Calculated properties

## Zr4GaSi (space group P4/mcc), (101) surface plane, 8.3 Å thick layer
vdW-DF3-opt2 results
E_vac − E_F: 3.76 eV